First-principles data

Q: What does GLLB-SC give for a sheet of 3R-MoSe2 [R3m] (2 layers)?
A: The calculated smallest direct gap is 1.955 eV.
In the lab, bulk MoSe2 (2H, P63/mmc) shows a smallest direct gap of 1.69 eV (single crystal, 77 K, A exciton series limit, E perpendicular to c, exciton absorption series).

Task: estimate the r2SCAN+rVV10 result for the (100) surface of Co2NiSi6 [I4/mmm] (3.8 Å film) (remark: doubtful: it includes the strain energy of another functional's geometry).
Answer: surface energy 1.95 J/m2

Task: estimate the revTPSS result for Cs2TeSe2 [Cmc2_1].
Answer: calculated band gap 0.94 eV

Q: What does PET-OMat-S (machine-learned potential) give for TiCrO4 [Cmmm]?
A: The volume is 10.4 Å³/atom.

Q: What does PBE give for the (10-10) surface of hcp Ru [P63/mmc] (11.8 Å film)?
A: The work function is 4.81 eV.
When it is measured, the work function is 4.6 eV (single crystal, (10-10) face, recommended from several methods).

Task: estimate the PBEsol result for Pb6S5Se [P2/m] (remark: doubtful: it includes the strain energy of another functional's geometry).
Answer: formation energy -0.55 eV/atom

Task: estimate the LDA result for IrRhAl2 [P4/mmm].
Answer: density of states within about 0.2 eV of the Fermi level 0.288 states/eV per atom and mean Fermi velocity 4.456 10⁵ m/s

Task: estimate the PBE result for a (10-10) slab of wurtzite ZnS (9.8 Å slab) (remark: doubtful: it includes the strain energy of another functional's geometry).
Answer: surface energy 0.47 J/m2

Task: estimate the PET-MAD-S 1.6 (machine-learned potential) result for TiTaNbC3 [I4mm].
Answer: bulk modulus 244 GPa

Task: estimate the MACE-MPA-0 (machine-learned potential) result for Al4PAs2Sb [R3m].
Answer: volume 23.9 Å³/atom

Task: estimate the LDA result for pyrite-type IrSe2.
Answer: density of states within about 0.4 eV of the Fermi level 0.697 states/eV per atom

Task: estimate the SevenNet-0 (machine-learned potential) result for a Hf(Zr) center (next to 3 C and 3 N) in Zr3CN2 [P-3m1] (substitution level 1/12).
Answer: substitution energy -0.22 eV

Task: estimate the PBE+D3(BJ) result for a neutral V(Se) center (site 2 of 6) in a sheet of Bi3SbSe6 (20-atom simulation cell) (remark: doubtful).
Answer: electron affinity 4.59 eV

Task: estimate the r2SCAN result for a two-dimensional crystal of BiSb3O4Br4.
Answer: highest zone-centre vibration of the computed cell 543.5 cm⁻¹

Q: What does PBEsol give for Pb4Hf2ZrSnO12 [Amm2] (remark: doubtful)?
A: The hole mass (harmonic mean over directions) is 0.606 m_e.

Task: estimate the PBEsol result for a (11-20) slab of AgRu [P-6m2] (6.7 Å slab).
Answer: work function 4.48 eV

Task: estimate the PBE result for ordered Zr0.2Ti0.8N [I4/m].
Answer: formation energy -1.70 eV/atom

Task: estimate the PBEsol result for the (010) surface of PtNiGeSi [P21/m] (5.3 Å film).
Answer: work function 4.74 eV

Q: What does PBE+D2 give for a (110) slab of Si2N2O [Cmc2_1] (18.9 Å slab)?
A: The electron affinity is 2.99 eV.

Q: What does HSE06@PBE give for a (100) slab of polar orthorhombic ZrO2 (5.3 Å slab)?
A: The ionization potential is 8.53 eV.

Q: What does r2SCAN+D3(BJ) give for a neutral Te(Se) center in ordered GaTe0.5Se0.5 [P6_3mc] (72-atom simulation cell)?
A: The mean outward shift of the defect site's first shell of neighbours is 0.089 Å and the largest shift of a host atom is 0.094 Å.

Q: What does PBE give for a Ta(Zr) center (site 1 of 2) in Zr4WC5 [R-3m] (substitution level 1/16)?
A: The substitution energy is 0.40 eV.

Task: estimate the PBEsol result for Sc2InAlN4 [C2/m].
Answer: hole mass (harmonic mean over directions) 0.644 m_e

Task: estimate the PET-MAD-S 1.6 (machine-learned potential) result for the (11-20) surface of Pb2TeS [R-3m] (4.4 Å film).
Answer: surface energy 0.20 J/m2